DFT results

crystal	symmetry	case	method	remark	result
Cd2Zn3Te5	I-4m2, tetragonal	-	AM05	-	minimum optical phonon frequency ω_min at the Γ point (imaginary modes negative) 36.23 cm^-1
TiNb2Mo3	Cmmm, orthorhombic	-	PET-OMat-S (machine-learned potential)	-	bulk modulus B0 195 GPa
Ag2HgGeTe4	I-42m, tetragonal	-	PET-OMat-S+D3(BJ) (machine-learned potential)	-	elastic modulus C44 17.80 GPa; Poisson's ratio νH in the Hill approximation 0.377; longitudinal sound velocity vl (polycrystalline) 3.017 km s⁻¹; isotropic aggregate VS 1.340 km s⁻¹; θD^el 142.2 K
Ga3Al2P3Sb2	Imm2, orthorhombic	(001) biaxial strain, ε∥ = -3%, ε⊥ = 0	r²SCAN	-	minimum optical phonon frequency ω_min at the Γ point (imaginary modes negative) 46.70 cm^-1
BeCdSn2P4	I-4, tetragonal	-	GLLB-SC	doubtful	CBM effective mass 0.15 m_0
KZn2AlS4	I-42m, tetragonal	-	r2SCAN+D3(BJ)+SOC	-	CBM effective mass 0.23 m_0
V5MoNi2	P-4m2	-	r²SCAN	-	volume per atom 12.8 Å3/atom
CaZr2TeO8	Cmmm, orthorhombic	-	r²SCAN	-	volume per atom 12.8 Å3/atom
AlB3N2As2	Cmm2, orthorhombic	-	r²SCAN	-	density of states within about 0.4 eV of the Fermi energy 0.207 states/eV per atom; maximum phonon frequency at Γ (simulation cell) 824.1 cm^-1
BaPdP2	Cmcm, orthorhombic	-	r²SCAN	-	volume per atom 21.3 Å3/atom
Cs2BiOF5	I4mm, tetragonal	-	DD-RSH-CAM	-	calculated E_gap 7.40 eV
Ca2Cu2SiGe	P-6m2, hexagonal	-	r²SCAN	-	formation energy from the elements -0.45 eV per atom
SrAl2P2	P63/mmc, hexagonal	-	PBEsol+D3	doubtful: the gap is so narrow that the bands may be crossed or inverted	calculated lowest direct bandgap 1.395 eV
AlB2-type MgB2	P6/mmm, hexagonal	-	PBEsol	without LO-TO splitting	highest phonon wavenumber at q = 0 (without LO–TO splitting) 692 cm^-1
SrMgAg	P4/nmm	-	PBEsol	-	volume per atom 27.6 Å3/atom
LaCoH6	R-3m, rhombohedral	-	LDA	-	volume per atom 7.8 Å3/atom